monoclinic InPb3Bi [Cm], (1 1 -2) facet by r2SCAN+rVV10 -> surface energy per unit area 0.45 J/m^2